Calculated properties

| Crystal | Case | Theory | Quadrupole coupling eQVzz/h of ⁶⁹Ga [MHz] | Net spin on the atom (in its Voronoi cell) [electrons] |
|---|---|---|---|---|
| gallium(III) nitride (GaN) | Cd replacing Ga next to In replacing Ga, charge 0, spin 1/2, about Cs symmetry, nucleus: Ga with 4 N at 1.94 to 1.95 Å, 4.36 Å from the atom with the most spin, mean of 2 alike | DD-PBE0 on HSE06 geometries | 2.45 | 0.000 |